According to DFT-HSE06, Ti2TaAl3 in Cmmm, No. 65 has a lowest optical phonon at the zone centre (negative if imaginary) of 191.5 cm⁻¹.
At the mBEEF level, La3ScO in Pm-3m (remark: doubtful: it includes the strain energy of another functional's geometry) shows a formation energy of -1.24 eV per atom.
At the DFT-PBEsol level, TaNbO2Br4I2 in Cm, No. 8 (remark: doubtful: it includes the strain energy of another functional's geometry) shows an energy of mixing from NbOBr2I and TaOBr2I in the C2/m structure of -0.114 meV/atom.
At the AM05 level, Na3Ba2CaP2Bi in Amm2, No. 38 (remark: doubtful: it includes the strain energy of another functional's geometry) shows a formation energy of -0.71 eV per atom.